At the r2SCAN+rVV10 level, the band of the Si-O stretch of OH bonded to Si (the higher in wavenumber of 2 such; one mode per cell) at the reacting site before the step Hf-O-H* + SiMe3(NMe2) → Hf-O-SiMe3* + HNMe2 (earlier: HfCl4 binds at O-H and loses Cl as HCl, then H2O replaces the grafted group's Cl with OH, releasing HCl (three times)) on α-cristobalite SiO2(101) surface with 4.9 single silanol groups per nm² (1.6 nm² cell) (remark: such values missed their lab check in r2SCAN+rVV10) shows a wave number (harmonic) of 960 cm^-1 and a harmonic band position after H → D exchange of 958 cm^-1.